compound & case & method & remark & result \\
\hline
the product complex of the gas-phase ligand exchange MoO2F2 + Al(C2H5)3 → MoO2(C2H5)F + Al(C2H5)2F & singlet & ωB97M-V//ωB97X-D3(BJ) & not checked against measurements & H_rel (298 K, separated reactants as zero) -207.4 kJ mol⁻¹ \\
Ni₂Si growth by thermal ALD from alternating pulses of Ni(CH₂CHCH₂)₂ (first) and SiH₂Cl₂ (second) on a δ-Ni₂Si(100) substrate with Ni termination (cell axes b < a < c) & doses: 10 Pa for 2 s then 100 Pa for 10 s, with 5 s purges & a mean-field microkinetic model on optB88-vdW//rev-vdW-DF2 (worse than guessing on published processes) & this model missed its lab check; growth from the precursor alone may be false; the precursor already loosens a ligand as it lands; the model has no sink for the precursor's carbon, so any that stays limits growth; some by-products' volatility is assumed; self-limited growth, off the film's composition, with solid SiC favoured & net GPC (Ni, 100 °C) 4.2 atoms/nm²; net GPC (Si, 100 °C) 4.2 atoms/nm² \\
amorphous InGaZnO4 of low density (4.75 g/cm³) & Zn atom (bonded to 4 O; 2.75 Å from the defect) at an O vacancy holding one H (charge -1; as H on metal; the missing O was bonded to 1 In and 2 Ga; nearest metals Ga at 1.6 Å, Ga at 1.8 Å, In at 2.3 Å, Zn at 3.2 Å and Zn at 3.2 Å) & DFT (r2SCAN) & such values missed their lab check; a learned potential made the glass; metals trap two of the electrons, and in HSE06 such forms are almost never as stable as charge +1 & C_Q(⁶⁷Zn) 22.2 MHz; asymmetry parameter of the nuclear quadrupole interaction 0.33 \\
180° domain wall on (010) in polar orthorhombic (Pca21) HfO₂ & with the tetragonal pattern reversed and the polar layers in register, which is locally Pbca, strained across the polar axis by 0% along a and -3% along b & DFT (PBEsol) & not checked against measurements; a lower form on the path isn't counted & domain-wall energy -69.6 mJ/m²; barrier per unit wall area for the whole wall to advance one step, oxygen through the cation plane 183.2 mJ/m² \\
SiH₃SiH₂ surface species on a TaSi₂(101̄2) slab with silicon termination & - & rev-vdW-DF2 & this method missed its lab check & energy of formation from SiH₄(g) and H₂(g) -1.40 eV \\
perovskite-structured BaTiO₃ & (110) film, 0% epitaxial strain, R3m structure, pseudocubic cell with a ≤ b & DFT (LDA) & not checked against measurements; the cell is polar, so this may be a frozen ferroelectric's response & ionic polarisation using formal charges 17.7 μC/cm² \\
orthorhombic GeSe & Ga_Ge center & DD-RSH-CAM & a charge may not be stable; this method missed its lab check on levels & PL band width W(300 K) for electron capture by the 0 state 0.31 eV \\
Mn-substituted polar orthorhombic Hf₀.₅Zr₀.₅O₂ with Mn on 6.25% of cation sites and 3.12% of the O sites vacant to compensate it & mechanically free, single Hf₁₅Zr₁₅Mn₂O₆₂ SQS, monodomain, long axis as 1, polarization as 3, sign of P taken from the fluorite reference & r2SCAN+rVV10 & - & clamped-ion piezoelectric coefficient e33 0.57 C/m²; ion-relaxation contribution to e33 -1.76 C/m²; clamped-ion elastic constant C33 421 GPa \\
bare TiN(100) & reaction MoCl5 → MoCl4* + Cl* at a full inhibitor layer of acetylacetone (enol) (bound by Hacac → C5H7O2* + ½ H2; 3.4 per nm²), 1.78 nm² cell, gas at 10 Pa & transition-state theory on rev-vdW-DF2//r2SCAN+rVV10 & not checked against measurements; a product has no bond to the surface, and might desorb; each molecule is taken to wait as the bound ion; the adsorbed precursor is ionized, so this holds only at about one per cell; the product can fall back, so it assumes a further step that takes 1 s; with estimated vibrations & log₁₀ of the net reaction rate per surface site (s⁻¹) at 250 °C, side reactions ignored -6.0; log₁₀ of the net reaction rate per surface site (s⁻¹) at 400 °C, side reactions ignored -5.3; log₁₀ of the net reaction rate per surface site (s⁻¹) at 550 °C, side reactions ignored -6.6 \\
α-Al₂O₃(0001), hydroxylated, 15.3 bridging OH groups/nm² & reaction (O)2AlEt* + H2O → (O)2Al(OH)* + C2H6 (co-reactant's ligand exchange; following O-H* + AlEt3 → O-AlEt2* + C2H6 and then O-H* + O-AlEt2* → (O)2AlEt* + C2H6; the grafted Al is bonded to one Al, two O and one OH of the surface), in-plane supercell area 1.37 nm² & RPBE//r2SCAN+rVV10 & r2SCAN+rVV10 missed its lab check on barriers; a higher saddle may lie on the way; the saddle covers only a later part of the step & activation energy from the adsorbed state 0.99 eV; transition state energy with respect to the isolated reactants 0.73 eV; reverse activation barrier measured from the adsorbed final state 1.53 eV \\
gas-phase formation of Mo(OOH)Cl₄ and HCl from MoCl₅ and H₂O₂ by protonolysis & - & CCSD(T)//ωB97X-D3(BJ) & the same calculation in ωB97M-V missed its lab check on transition metals' reaction enthalpies & H(products) − H(reactants) at 298 K -26.8 kJ mol⁻¹ \\
Cl_O in amorphous In-Ga-Zn-O (In:Ga:Zn = 1:3:6) & on a fourfold-coordinated O site with Zn neighbors at 1.93, 1.98, 2.00 and 2.11 Å in the defect-free host & HSE06 (relaxed in HSE06) & a learned potential made the glass; not checked against measurements; one site in one model & (+1/−1) thermodynamic transition level below the conduction band edge -0.94 eV \\